Simulation summary

We ran B3LYP-D4/C-PCM with no outer waters on [MoO$_{2}$(C$_{2}$O$_{4}$)$_{2}$]²⁻(aq) (distorted octahedral, singlet, ligand bound by 4 carboxyl O; ligand, in any protonation state: oxalate) and found that its shortest bond length from Mo to the ligand's carboxyl O is 2.024 Å, its longest bond length from Mo to the ligand's carboxyl O is 2.205 Å and its bond length from Mo to oxo is 1.703 Å.